Formula & Space group & System & Functional & Result \\
\hline
monoclinic NaO$_{3}$V & Cc, #9 & (111) slab & r2SCAN+rVV10 & surface energy 0.71 J/m2 \\
triclinic HNaO$_{8}$P$_{2}$Zn$_{2}$ & P$\bar{1}$, #2 & - & r2SCAN+rVV10 & energy of formation -2.15 eV/atom \\
orthorhombic F$_{5}$RbXe & Pnma, #62 & - & r2SCAN+rVV10 & volume 16.7 Å³/atom \\
Ca2Al2O5 & Ima2 & - & an optimally tuned hybrid (PBE-based) & calculated excess of the least direct gap over the band gap, by the optimally tuned hybrid 0.00 eV; tuned share of exact exchange at short range 32.0 %; spread of the Wannier function that it's tuned on 1.02 Å² \\
triclinic BaGa$_{2}$S$_{6}$Si & P1, #1 & - & hybrid DFT (HSE06) & energy of formation -1.17 eV/atom \\
tetragonal Cu$_{5}$MgO$_{8}$ & I$\bar{4}$m2, #119 & - & r2SCAN+U & density 5.54 g/cm³; energy above competing phases 95 meV/atom \\
monoclinic CuPd$_{3}$Zn$_{5}$ & C2/m, #12 & (110) slab & DFT (r2SCAN) & surface energy 1.17 J/m2 \\
Zr4CoNi & I422 & - & DFT (PBEsol) & calculated band gap 0.00 eV \\
Cs2LiRh2ZnAs2Se2 & P-4m2 & - & DFT (r2SCAN) & energy of formation -0.99 eV/atom \\
Mg2Zn3Ga & P63/mmc & (10-11) surface & DFT (r2SCAN) & surface energy 0.85 J/m2 \\
tetragonal Cs$_{4}$PoRb$_{4}$ & I4/m, #87 & - & DFT (r2SCAN) & volume 90.9 Å³/atom \\
triclinic CoHg$_{2}$MoO$_{6}$ & P1, #1 & - & r2SCAN+U & volume 17.5 Å³/atom \\
D019 Ni$_{3}$Zr & P6$_{3}$/mmc, #194 & - & r2SCAN, from the Fermi surface & mean plasma frequency 2.42 eV \\
monoclinic InRbSb$_{4}$ & C2, #5 & temperature: 300 & r2SCAN+rVV10 & lattice thermal conductivity along c at 300 K by the Boltzmann equation in r2SCAN 0.42 W/(m K) \\
orthorhombic Al$_{4}$Sc & Cmmm, #65 & - & DFT (r2SCAN) & energy of formation -0.35 eV/atom \\
rhombohedral GaO$_{2}$Pd & R$\bar{3}$m, #166 & - & DFT (r2SCAN) & resistivity at 300 K of a square wire 8 nm wide in r2SCAN 12.9 μΩ cm \\